Calculated properties

Compound  Theory  κph(300 K) along a from HSE06 Boltzmann transport calculations [W m⁻¹ K⁻¹]  Phononic thermal conductivity κph parallel to the crystallographic b axis at room temperature from the BTE at the HSE06 level [W m⁻¹ K⁻¹]  κL along c at room temperature (HSE06, phonon BTE) [W m⁻¹ K⁻¹]  Λ50 at room temperature (phonon BTE, HSE06) [nm]  Directionally averaged lattice thermal conductivity κL of the isotopically pure crystal at room temperature from the HSE06 phonon BTE [W m⁻¹ K⁻¹]  4ph share of the total scattering rate of heat-carrying phonons at room temperature (HSE06 phonon BTE) [%]
columbite CaNb2O6  HSE06 hybrid DFT  2.93  2.86  5.58  18.3  3.82  6.7